Simulation summary

Task: estimate the r²SCAN+rVV10 result for TiO2(100) (P42/mnm)/BaO(100) (Fm-3m).
Answer: work of separation 0.477 J m-2, shortest interfacial contact distance 2.84 Å and interface dipole Δ 1.95 eV

Task: estimate the r²SCAN+rVV10 with HSE06 band edges result for Fm-3m SrSe(100) on Fd-3m Si(100).
Answer: valence band offset (SrSe relative to Si) -1.50 eV and conduction band offset (SrSe relative to Si) 0.324 eV

Q: What does r²SCAN+rVV10 give for RbLaO2(10-14) (R-3m)/ZrO2(110) (Fm-3m), lattice match 2?
A: The work of separation is 1.69 J m-2, the shortest interfacial contact distance is 2.14 Å and the interface dipole Δ is -2.81 eV.

Task: estimate the r²SCAN+rVV10 result for HfO2(110) (Fm-3m)/SiO2(01-11) (P3221), lattice match 2.
Answer: work of separation 1.93 J m-2, shortest interfacial contact distance 1.63 Å and interface dipole Δ -1.63 eV

Q: What does r²SCAN+rVV10 give for Cu(100) (Fm-3m)/ScNbO4(010) (P2/c)?
A: The shortest interfacial contact distance is 2.06 Å and the interface dipole Δ is 0.819 eV.

Task: estimate the r²SCAN+rVV10 with HSE06 band edges result for Na3PaF8(110) (I4/mmm) on a CuGaS2(110) (I-42d) substrate.
Answer: valence band offset (Na3PaF8 relative to CuGaS2) -5.05 eV and conduction band offset (Na3PaF8 relative to CuGaS2) -0.922 eV

Task: estimate the r²SCAN+rVV10 with HSE06 band edges result for Fd-3m YRh2(111) on P63/mmc BN(0001) (remark: this method failed a lab check: a barrier's change between two metals on one substrate).
Answer: φBn 1.90 eV and φBp 3.61 eV

Q: What does r²SCAN+rVV10 give for P63/mmc V2AlC(0001) on P63mc PbI2(0001) [4H polytype]?
A: The shortest interfacial contact distance is 2.61 Å and the interface dipole Δ is 0.00505 eV.

Task: estimate the r²SCAN+rVV10 result for TaTe4(100) (P4/mcc)/MoO2(010) (P21/c).
Answer: work of separation 0.354 J m-2, shortest interfacial contact distance 2.68 Å and Φ(TaTe4) − Φ(MoO2) -1.27 eV

Q: What does r²SCAN+rVV10 give for Bi2Ru2O7(110) (Fd-3m)/SiC(110) (F-43m)?
A: The shortest interfacial contact distance is 1.33 Å and the interface dipole Δ is -0.460 eV.

Q: What does r²SCAN+rVV10 give for Al(100) (Fm-3m)/NdSe(100) (Fm-3m)?
A: The work of separation is 1.42 J m-2, the shortest interfacial contact distance is 3.07 Å and the Φ(Al) − Φ(NdSe) is 1.74 eV.

Task: estimate the r²SCAN+rVV10 with HSE06 band edges result for 1L-WSeS/1L-MoxW1−xS2 (x = 0.5) (remark: this method failed a lab check: barrier for holes).
Answer: valence band offset (Mo0.5W0.5S2 relative to WSeS) -0.145 eV

Q: What does r²SCAN+rVV10 give for InP(111)B (F-43m)/InSe(0001) (R3m)?
A: The work of separation is 0.351 J m-2, the shortest interfacial contact distance is 2.69 Å and the interface dipole Δ is 0.322 eV.

Q: What does r²SCAN+rVV10 give for CdTe(111)B (F-43m)/Te2O5(100) (P21)?
A: The work of separation is 1.19 J m-2, the shortest interfacial contact distance is 1.87 Å and the interface dipole Δ is -2.43 eV.

Q: What does r²SCAN+rVV10 give for NbB2(10-11) (P6/mmm)/PbTiO3(100) (P4mm) (remark: this method failed a lab check: work of separation)?
A: The work of separation is 1.52 J m-2.

Task: estimate the r²SCAN result for a-SiO2 covered by Pt3La (remark: a learned potential made the glass).
Answer: effective gate work function φm,eff 3.57 eV, work function of the separated electrode 2.75 eV and rigid work of separation 1.15 J m-2